Formula  Space group  Case  Theory  Remark  Surface energy per unit area [J m⁻²]
rhombohedral SnGd2I2(0001) slab  R-3m, No. 166  -  r²SCAN+rVV10  -  0.11
tetragonal Zn2MnBa2Sb2O2(105) slab  I4/mmm, No. 139  -  DFT (r2SCAN)  -  0.44
orthorhombic AuTh3(041) slab  Cmcm, No. 63  -  r²SCAN+rVV10  -  1.41
orthorhombic NbSiO4(001) slab  Pmmn, No. 59  -  DFT (r2SCAN)  -  1.80
Tl5Hg2Te5  C2/m  (001) surface  r²SCAN+rVV10  -  0.30
hexagonal LiBC (lithium borocarbide)  P6_3/mmc, No. 194  (0001) surface plane  DFT (r2SCAN)  may be polar  2.09
spinel magnesium scandium sulfide(210) slab  -  -  DFT (r2SCAN)  -  0.82
GeSi7  P-43m  (100) surface  DFT (r2SCAN)  may be polar  1.45
rhombohedral GeSe  R3m  (02-21) surface  r²SCAN+D4  -  0.45
orthorhombic CdAg2SiSe3S(230) slab  Pmn2_1, No. 31  -  DFT (r2SCAN)  -  0.27
B2 TiAl  Pm-3m  (110) surface  DFT (r2SCAN)  -  1.67
orthorhombic ordered Mg0.25Cd0.75S(230) slab  Pmn2_1, No. 31  -  r²SCAN+rVV10  -  0.60
orthorhombic LaI2Br(010) slab  Cmcm, No. 63  -  r²SCAN+rVV10  -  0.11
tetragonal InCd2CuS4(101) slab  I-42m, No. 121  -  DFT (r2SCAN)  -  0.52
triclinic Al4Y4O11(112) slab  P1, No. 1  -  DFT (r2SCAN)  -  1.56
rhombohedral PrAlO3 (praseodymium aluminate)  R-3c, No. 167  (11-20) surface plane  DFT (r2SCAN)  -  1.57
tetragonal Mn3Ta5(201) slab  P-4m2, No. 115  -  DFT (r2SCAN)  -  2.54
type-I clathrate Ba4Si23(110) slab  -  -  DFT (r2SCAN)  -  0.53
orthorhombic ZnBiRbTe3(132) slab  Cmcm, No. 63  -  DFT (r2SCAN)  -  0.23
orthorhombic Ti3GeC(130) slab  Cmcm, No. 63  -  DFT (r2SCAN)  -  1.90
orthorhombic Rh2MgP(101) slab  Pnma, No. 62  -  DFT (r2SCAN)  -  1.50
tetragonal Y2SrO2(107) slab  I4/mmm, No. 139  -  DFT (PBEsol)  -  0.71
tetragonal IrFe6Si(100) slab  P4/mmm, No. 123  -  DFT (r2SCAN)  -  2.23
hexagonal AlFe3Sc2(11-23) slab  P6_3/mmc, No. 194  -  DFT (r2SCAN)  -  1.92
tetragonal ordered Mg0.6Hg0.4Se(001) slab  I-4m2, No. 119  -  DFT (r2SCAN)  -  0.16
orthorhombic Zn2BaO3(110) slab  Cmc2_1, No. 36  -  DFT (PBEsol)  -  0.68
orthorhombic GaLaBaO4(100) slab  P2_12_12_1, No. 19  -  DFT (r2SCAN)  -  1.09
trigonal Mg2LaP2(10-11) slab  P-3m1, No. 164  -  DFT (r2SCAN)  -  0.74
LiMgVO4  Cmcm  (100) surface  r²SCAN+rVV10  -  1.06
MnSn2O6  P42/mnm  (210) surface  r²SCAN+U  may be polar  1.47
cubic Mg3P2 (magnesium phosphide)  Ia-3, No. 206  (111) surface plane  r²SCAN+rVV10  -  0.77
cubic Fe3V3C(110) slab  Fd-3m, No. 227  -  DFT (r2SCAN)  -  2.76